Calculated properties

We ran r²SCAN+rVV10 on the (0 1 0) surface of YCrB₄ (Pbam, no. 55) and found that its γ_surf is 3.28 J m⁻².
We ran r²SCAN+rVV10 on the (10-12) surface of Hf3Te2Se4 (P31m) and found that its γ_surf is 0.51 J m⁻².